Simulation summary

* W-Ag compound W4Ag (I4/m, tetragonal): LDA (remark: doubtful: the average over energy may be far from the value at the Fermi level itself, and can even change the other way) density of states within about 0.2 eV of the Fermi energy 0.776 states/eV per atom
* Sc3HfSn2N2 (scandium hafnium tin nitride) (P3m1, trigonal): PBEsol ρ(300 K) 17 uOhm cm
* ordered NaAlSe1.5S0.5 (P1, triclinic): MS2 conduction-band effective mass 0.27 m_e
* SrCaCdTeO6 (Cm): HSE06 mean atomic volume 13 Å^3/atom
* Y-Au compound YAu5 (P4/mmm, tetragonal): PET-OMAD-S (machine-learned potential) mean atomic volume 19 Å^3/atom
* HgBe3S3Se (R3m, rhombohedral), ε_[11-20] = +2%, uniaxial: r2SCAN mean atomic volume 18 Å^3/atom
* Cu2SiSe3 (Imm2, orthorhombic): HISS mean atomic volume 21 Å^3/atom
* Re3S5Te (Cm, monoclinic): HSE06+D3(BJ) density of states within about 0.4 eV of the Fermi energy 0.316 states/eV per atom